Crystal  Symmetry  Functional  Average spin splitting at the Fermi level (PBE) [meV]
ZrHfBCl2  P3m1, no. 156  PBE with spin-orbit coupling  49